Computed values

According to r2SCAN+rVV10, wurtzite Ga0.75Sc0.25N with 16.7% La on the cation sublattice (no applied stress, one SQS realization with cell contents Ga28Sc12La8N48) has a mean Born effective charge of N (perpendicular to c) of -3.03 e and a mean Born effective charge of N (along c) of -3.15 e. At the B2GP-PLYP-D3(BJ)//ωB97X-D3(BJ) level, the gas-phase ion-pair formation e⁻ + GaMe(OMe) → Ga(OMe)⁺ + CH3⁻ + e⁻ (remark: not checked against measurements) shows a thermochemical threshold energy at 0 K of 9.98 eV.